First-principles data

Within HISS, F-decorated O vacancy near the interface of amorphous Al2O3 on amorphous InGaZnO4 (0.2 Å into the amorphous InGaZnO4 from interface 1) (remark: one site in one model; a lower structure may be missing; not checked against measurements) is found to have a passivation energy with respect to molecular F2 for EF at midgap of amorphous InGaZnO4 (exothermic < 0) of -3.34 eV and a DFT reaction energy of HF passivation with 1/2 H2 by-product, EF at mid-gap in amorphous InGaZnO4 (negative values exothermic) of -0.30 eV.